Computed values

Calculations on TaN(10-10) (P-62m) grown on SnSe<sub>2</sub>(0001) (P-3m1) with r2SCAN+rVV10 yield a shortest interatomic distance across the interface of 2.43 angstrom and an interface dipole of -0.84 eV.
Calculations on FeNi<sub>14</sub>Ir (Amm2) with DFT-r2SCAN yield an EFG tensor eigenvalue V<sub>zz</sub> for Ir of 3.83 ×10²¹ V/m², an electric field gradient asymmetry η at the iridium nucleus of 0.82, a magnitude of the Ir quadrupole coupling constant of 75.6 MHz and a position of the highest-frequency peak in the iridium NQR spectrum of 41.9 MHz.
With r2SCAN with spin–orbit coupling, we obtain for Sc<sub>3</sub>Zr<sub>3</sub>FeSb<sub>2</sub> (P-62m) a MAE density of 0.14 MJ/m³ and a MAE of 0.17 meV per magnetic atom.
Calculations on Ba<sub>6</sub>AgP (P-31c) with DFT-r2SCAN yield a partial DOS of Ba 5d states at E<sub>F</sub> per eV and Ba atom of 0.63, a partial DOS of Ag 4d states at E<sub>F</sub> per eV and Ag atom of 0.027 and a partial DOS of P 3p states at E<sub>F</sub> per eV and P atom of 0.17.
With DFT-r2SCAN, we obtain for Ca<sub>2</sub>Ni<sub>3</sub>PtSn<sub>4</sub> (P-4m2) an EFG tensor eigenvalue V<sub>zz</sub> for Pt of 3.88 ×10²¹ V/m² and an electric field gradient asymmetry η at the platinum nucleus of 0.00.
With r2SCAN+U shifted to the HSE06 gap, we obtain for Sr2Cr2O7 (C2/m) a η<sub>max</sub> of an ideal 0.5 μm thick solar cell (direct transitions only) of 12.2 %.
Calculations on TiTa(PO4)3 (R3c) (at 300 K) with DFT-r2SCAN yield a Γ<sub>4ph</sub> as a percentage of Γ<sub>total</sub> for heat-carrying phonons of 17 and a wave-like tunneling share of κ<sub>L</sub> in percent of 45.
With DFT-r2SCAN, we obtain for Sc<sub>2</sub>CoAu (P4/mmm) an EFG tensor eigenvalue V<sub>zz</sub> for Au of 11.7 ×10²¹ V/m², an electric field gradient asymmetry η at the gold nucleus of 0.00, a magnitude of the Au quadrupole coupling constant of 155 MHz and a position of the highest-frequency peak in the gold NQR spectrum of 77.7 MHz.
With r2SCAN with HSE06 band edges, we obtain for a W atom occupying a Ta lattice site in CsTa₃O₆(SeO₃)₂ (#164) (2d site at (1/3, 2/3, 0.3)) a zero-phonon line energy E<sub>ZPL</sub> for capture of a hole by the defect with charge -2 of 3.01 eV, a relaxation energy E<sub>rel</sub> (hole capture, initial charge -2) of 1.39 eV, an average phonon energy for hole capture in charge state -2 of 55 meV, a ΔE<sub>b</sub> (classical, nonradiative hole capture, q = -2) of 0.47 eV, a PL peak position for radiative hole capture by the -2 charge state of 1.62 eV and a PL FWHM (300 K, hole capture, initial charge -2) of 0.73 eV.
With DFT-r2SCAN, we obtain for recoil-free γ-ray resonance absorption by gold-197 in BaSrAuGe<sub>2</sub>Si (Fmmm) an electric quadrupole splitting at the gold nucleus of 3.58 mm/s, an EFG tensor eigenvalue V<sub>zz</sub> for Au of 33.3 ×10²¹ V/m² and an electric field gradient asymmetry η at the gold nucleus of 0.31.
Calculations on YAuGa2 (Cmcm) with DFT-r2SCAN yield an EFG tensor eigenvalue V<sub>zz</sub> for Au of -5.66 ×10²¹ V/m², an electric field gradient asymmetry η at the gold nucleus of 0.90, a magnitude of the Au quadrupole coupling constant of 74.8 MHz and a position of the highest-frequency peak in the gold NQR spectrum of 42.1 MHz.
With DFT-r2SCAN, we obtain for Zr<sub>6</sub>RuPt (I4/mmm) an EFG tensor eigenvalue V<sub>zz</sub> for Pt of -7.64 ×10²¹ V/m² and an electric field gradient asymmetry η at the platinum nucleus of 0.00.
Calculations on Al on Zn's site in Zn2MoO4(TeO3) (P21) (site 2a at 0.02 0 0.26, in the growth that favours it most) with r2SCAN with HSE06 band edges yield a defect formation energy at mid-gap of 0.19 eV.
Calculations on recoil-free γ-ray resonance absorption by osmium-189 in skutterudite PrOs<sub>4</sub>As<sub>12</sub> with DFT-r2SCAN yield a Mössbauer quadrupole coupling of osmium of 10.63 mm/s, an EFG tensor eigenvalue V<sub>zz</sub> for Os of 14.9 ×10²¹ V/m² and an electric field gradient asymmetry η at the osmium nucleus of 0.00.
Calculations on Fe2B on ZnO(0001) with DFT-r2SCAN yield an interface energy per unit area of 2.37 J m⁻².
With r2SCAN+rVV10, we obtain for MoTe<sub>2</sub>(001) (P2<sub>1</sub>/m) grown on Ga<sub>2</sub>S<sub>3</sub>(010) (Cc) (remark: this method failed a lab check: work of separation) a work of separation of 0.26 J m⁻².